Calculations on the gas-phase dissociative ionization e⁻ + Sn(tBu)(NMe2)3 → Sn(NMe2)3⁺ + tBu + 2 e⁻ with r2SCAN-D4//ωB97X-D3(BJ) (remark: not checked against measurements) yield a thermochemical threshold energy at 0 K of 8.19 eV.

Calculations on the gas-phase dissociative electron attachment e⁻ + Ir(CO)(CNMe) → Ir(CO) + CNMe⁻ (as loosely held pieces) (CNMe: methyl isocyanide) with CCSD(T)//ωB97X-D3(BJ) (remark: not checked against measurements) yield a thermochemical threshold energy at 0 K of 2.44 eV.

Calculations on the gas-phase ion-pair formation e⁻ + GaCl2(NMe2) → GaCl(NMe2)⁺ + Cl⁻ + e⁻ with ωB97M-V//ωB97X-D3(BJ) (remark: not checked against measurements) yield a thermochemical threshold energy at 0 K of 7.99 eV.

Calculations on O⁻ formation from gaseous MoOCl(NH$_{2}$) by electron-induced ion-pair dissociation, leaving MoCl(NH$_{2}$)⁺ with ωB97M-V//ωB97X-D3(BJ) (remark: not checked against measurements; a ground state's spin is unsure) yield a thermochemical threshold energy at 0 K of 12.62 eV.